DFT results

Task: estimate the rev-vdW-DF2 result for Ru in place of one Ir atom in the top plane of the stepped Ir(211) surface (remark: this method missed its lab check on pure metals).
Answer: ΔE_sub (Ru from Ru(s), Ir to Ir(s)) 0.12 eV and seg. energy (ref. like site at depth 4.6 Å, negative favors this site) 0.29 eV

Task: estimate the rev-vdW-DF2 result for stepped Ru(10-15) with one Ru atom at a depth of 3.9 Å replaced by In (remark: this method missed its lab check on pure metals).
Answer: substitution energy of In for Ru (In referenced to gas-phase InH₃ minus 3/2 H₂, Ru to solid Ru) -1.15 eV

Task: estimate the BEEF-vdW on rescaled rev-vdW-DF2 geometries result for Sb in place of one Pt atom 4.6 Å below the Pt(111) surface (remark: the same calculation in rev-vdW-DF2 missed its lab check on pure metals).
Answer: substitution energy of Sb for Pt (Sb referenced to gas-phase SbH₃ minus 3/2 H₂, Pt to solid Pt) -2.12 eV

Q: What does BEEF-vdW on rescaled rev-vdW-DF2 geometries give for Mo in place of one Ir atom 3.5 Å below the Si-terminated IrSi(011) surface (axes b < a < c) (remark: the same calculation in rev-vdW-DF2 missed its lab check on pure metals)?
A: The ΔE_sub (Mo from Mo(s), Ir to Ir(s)) is 1.34 eV.

Task: estimate the RPBE on rescaled rev-vdW-DF2 geometries result for P in place of one Ru atom 1.3 Å below the Al-terminated RuAl(100) surface (remark: the same calculation in rev-vdW-DF2 missed its lab check on pure metals; run without spin, though it may be magnetic; metastable, as the impurity lies over 1 eV lower away from the site).
Answer: substitution energy of P for Ru (P referenced to gas-phase PH₃ minus 3/2 H₂, Ru to solid Ru) 1.71 eV and seg. energy (ref. like site at depth 4.3 Å, negative favors this site) 0.51 eV

Q: What does rev-vdW-DF2 give for Si-terminated CoSi₂(111) with one Co atom 3.8 Å below the surface replaced by Cl (remark: this method missed its lab check on pure metals; the thin clean slab is slightly more stable with its upper planes slid)?
A: The substitution energy with Cl referenced to HCl(g) − ½ H₂(g) and Co to ferromagnetic bulk Co is 3.69 eV.

Q: What does r2SCAN give for Au_Ta in a-Ru₃₇Ta₃₇N₂₆ (arithmetic mean over sites) (remark: not checked against measurements; a learned potential made the glass; only 2 sites gave a value)?
A: The substitution energy with bulk Au and bulk Ta as reference states is 2.78 eV.

Task: estimate the rev-vdW-DF2 result for stepped Mo(321) with one Mo atom at a depth of 4.0 Å replaced by Ga (remark: this method missed its lab check on pure metals).
Answer: substitution energy of Ga for Mo (Ga referenced to gas-phase GaH₃ minus 3/2 H₂, Mo to solid Mo) -1.52 eV

Task: estimate the r²SCAN+rVV10 on rescaled rev-vdW-DF2 geometries result for a single Ga-for-W substitution in the uppermost atomic plane of W(100) (remark: the same calculation in rev-vdW-DF2 missed its lab check on pure metals).
Answer: substitution energy of Ga for W (Ga referenced to gas-phase GaH₃ minus 3/2 H₂, W to solid W) -2.92 eV and seg. energy (ref. like site at depth 4.6 Å, negative favors this site) -2.43 eV

Q: What does RPBE on rescaled rev-vdW-DF2 geometries give for Si-terminated NiSi₂(111) with one Ni atom 3.8 Å below the surface replaced by Mo (remark: the same calculation in rev-vdW-DF2 missed its lab check on pure metals)?
A: The Mo-for-Ni substitutional energy E_subst (reference states: pure solid Mo, pure ferromagnetic solid Ni) is 1.78 eV.

Q: What does BEEF-vdW on rescaled rev-vdW-DF2 geometries give for substitutional H at the Si site 0.6 Å below the Co/Si-terminated CoSi(100) surface (H sits at the side of the vacancy, whose formation is included) (remark: the same calculation in rev-vdW-DF2 missed its lab check on pure metals; the clean slab may be magnetic)?
A: The substitution energy (H taken from gaseous ½ H2, Si returned to solid Si) is 2.00 eV.

Q: What does BEEF-vdW on rescaled rev-vdW-DF2 geometries give for substitutional Ti at the Si site 2.5 Å below the Ni/Si-terminated NiSi(111) surface (lattice parameters b < a < c) (remark: the same calculation in rev-vdW-DF2 missed its lab check on pure metals)?
A: The ΔE_sub (Ti from Ti(s), Si to Si(s)) is 0.22 eV and the seg. energy (ref. like site at depth 4.9 Å, negative favors this site) is -0.25 eV.

Q: What does BEEF-vdW on rescaled rev-vdW-DF2 geometries give for C in place of one Rh atom 2.2 Å below the stepped Rh(211) surface (C relaxes off the site) (remark: the same calculation in rev-vdW-DF2 missed its lab check on pure metals; metastable, as a structure with a displaced host atom lies lower)?
A: The reaction energy for C substitution on the Rh site, consuming CH₄(g) and producing 2 H₂(g) and Rh(s) is 2.34 eV and the seg. energy (ref. like site at depth 4.5 Å, negative favors this site) is -1.12 eV.

Task: estimate the BEEF-vdW on rescaled rev-vdW-DF2 geometries result for Nb(110) with one Nb atom 2.2 Å below the surface replaced by Mo (remark: the same calculation in rev-vdW-DF2 missed its lab check on pure metals).
Answer: ΔE_sub (Mo from Mo(s), Nb to Nb(s)) -0.18 eV and seg. energy (ref. like site at depth 4.6 Å, negative favors this site) 0.08 eV

Task: estimate the BEEF-vdW on rescaled rev-vdW-DF2 geometries result for a single As_Si defect 0.5 Å beneath the Si-terminated t-WSi₂(112) surface (remark: the same calculation in rev-vdW-DF2 missed its lab check on pure metals).
Answer: substitution energy of As for Si (As referenced to gas-phase AsH₃ minus 3/2 H₂, Si to solid Si) -0.98 eV and seg. energy (ref. like site at depth 4.4 Å, negative favors this site) -1.11 eV

Task: estimate the rev-vdW-DF2 result for substitutional Sb at a top-layer Al site of the Al/Ir-terminated IrAl(110) surface (remark: this method missed its lab check on pure metals).
Answer: substitution energy of Sb for Al (Sb referenced to gas-phase SbH₃ minus 3/2 H₂, Al to solid Al) -1.19 eV and seg. energy (ref. like site at depth 4.4 Å, negative favors this site) -3.51 eV

Task: estimate the r2SCAN result for Ir_Ta in a-Ir₄₅Ta₅₅ (arithmetic mean over sites) (remark: not checked against measurements; a learned potential made the glass; only 2 sites gave a value).
Answer: substitution energy with bulk Ir and bulk Ta as reference states -0.60 eV

Q: What does BEEF-vdW on rescaled rev-vdW-DF2 geometries give for Mg in place of one Cu atom 3.7 Å below the Cu(110) surface (remark: the same calculation in rev-vdW-DF2 missed its lab check on pure metals)?
A: The ΔE_sub (Mg from Mg(s), Cu to Cu(s)) is -0.12 eV.

Task: estimate the RPBE on rescaled rev-vdW-DF2 geometries result for I in place of one Ta atom 4.2 Å below the Si-terminated TaSi2(10-12) surface (remark: the same calculation in rev-vdW-DF2 missed its lab check on pure metals; metastable, as a structure with a displaced host atom lies lower).
Answer: I_Ta defect formation energy with chemical potentials fixed by gas-phase HI minus ½ H₂ for I and the elemental solid for Ta 7.07 eV

Q: What does rev-vdW-DF2 give for Ge in place of one Rh atom 0.8 Å below the Si-terminated MnP-type RhSi(011) surface (axes b < a < c, Ge relaxes off the site) (remark: this method missed its lab check on pure metals; metastable, as the impurity lies lower away from the site)?
A: The ΔE_sub (Ge from Ge(s), Rh to Rh(s)) is 1.71 eV.

Q: What does RPBE on rescaled rev-vdW-DF2 geometries give for the CoAl(110) slab with one Ru atom substituted at the Al site 4.1 Å below its Al/Co-terminated surface (remark: the same calculation in rev-vdW-DF2 missed its lab check on pure metals; magnetic, but relaxed without spin)?
A: The ΔE_sub (Ru from Ru(s), Al to Al(s)) is 2.51 eV.

Q: What does RPBE on rescaled rev-vdW-DF2 geometries give for Si-terminated C54-TiSi₂(111) with one outermost-layer Si atom replaced by Mg (magnesium atom shifts off its nominal site on relaxing, crystal axes a < b < c) (remark: the same calculation in rev-vdW-DF2 missed its lab check on pure metals; the clean surface is partly reconstructed)?
A: The ΔE_sub (Mg from Mg(s), Si to Si(s)) is 0.35 eV and the seg. energy (ref. like site at depth 4.4 Å, negative favors this site) is -1.01 eV.

Q: What does r²SCAN+rVV10 on rescaled rev-vdW-DF2 geometries give for a single Zn_Si defect 2.5 Å beneath the Si-terminated t-MoSi₂(112) surface (remark: the same calculation in rev-vdW-DF2 missed its lab check on pure metals)?
A: The ΔE_sub (Zn from Zn(s), Si to Si(s)) is 1.08 eV and the seg. energy (ref. like site at depth 4.4 Å, negative favors this site) is -0.10 eV.

Task: estimate the RPBE on rescaled rev-vdW-DF2 geometries result for a single C_Si defect 3.1 Å beneath the Si-terminated PtSi(011) surface (shortest axis b, longest axis c, carbon relaxes out of the lattice site) (remark: the same calculation in rev-vdW-DF2 missed its lab check on pure metals).
Answer: reaction energy for C substitution on the Si site, consuming CH₄(g) and producing 2 H₂(g) and Si(s) 5.37 eV and seg. energy (ref. like site at depth 5.1 Å, negative favors this site) 0.35 eV